RhCo in P3m1 by DFT (LDA) (remark: not the ground state) → electronic DOS in a window of about ±0.2 eV centered on the Fermi energy 1.352 states/eV per atom, Fermi-surface average of v$_F$ 2.881 10⁵ m/s, near-E$_F$ spin polarization -9.43 %, maximum spin magnetic moment on a single atom 1.660 Bohr magnetons
lithium metaarsenite in P4mm by DFT-PBE → effective mass of electrons 0.53 mₑ